Task: estimate the PET-OMAD-S (machine-learned potential) result for Tl2HCl in P4/mmm (remark: without LO-TO splitting).
Answer: top optical phonon 127 cm-1

Task: estimate the r2SCAN+D3(BJ) result for C6F2N4S2 in P2_1/c (at a pressure of 6 GPa).
Answer: hole mass (harmonic mean over directions) 2.194 m_e